Computed values

Task: estimate the r²SCAN result for interstitial F in W (space group Pm-3n) (most stable site, F next to 5 W).
Answer: nearest F–W separation 2.08 angstrom and distance from F to the nearest ideal W lattice site 1.79 angstrom